Compound; Space group; Theory; Calculated minimum vertical band gap [eV]
rhombohedral NaAuC2N2; R-3; r2SCAN+D4; 1.629